crystal	symmetry	system	theory	remark	result
Mo4NiPtAg2	Pmm2	1 + 1 superlattice	PBE	-	mass density 11.53 g cm⁻³; mean nearest-neighbour (NN) spacing 2.705 Å; unit cell dimension a 2.721 Å; b lattice parameter 4.508 Å; c 10.02 Å; mean Pt–neighbor distance (12 nearest neighbors) 2.818 Å
gallium selenide GaSe	-	nanosheet	rev-vdW-DF2	-	formation energy from the elements -0.52 eV/atom
bismuth sulfide Bi2S3	-	nanosheet, two layers, parallel, S over Bi	HSE06@PBE	-	EA 5.09 eV
MoSeTe	-	nanosheet	HSE06	doubtful	ionisation energy 5.12 eV
Pt-Cu-Al compound Pt2CuAl	P4/mmm	-	EAM (force field)	doubtful: it relaxed to a cell whose proportions differ from the given one's by over 8%	cell volume per atom 14.0 A^3/atom
BiLiO6SnTi	R3	2 + 2 superlattice	PBEsol	-	cell volume per atom 11.9 A^3/atom
GeHfSi	F222	-	LAK	-	calculated VBM–CBM gap 0.00 eV
platinum palladium selenide PtPdSe4	P2/m	-	rVV10	-	calculated VBM–CBM gap 0.00 eV
CdHgZn2Se4	P3m1	2 + 2 superlattice	PBE	-	formation energy from the elements -0.53 eV/atom
MoS2Se2W	P3m1	4 + 4 superlattice	PBE+D3(BJ)	-	cell volume per atom 18.5 A^3/atom
titanium tantalum chromium carbide Ti2TaCrC2	P63/mmc	-	PBEsol	-	calculated VBM–CBM gap 0.00 eV
BiSbTe3	-	nanosheet, two layers, turned 180°, Te over a deeper Te	r2SCAN	doubtful	ionisation energy 4.92 eV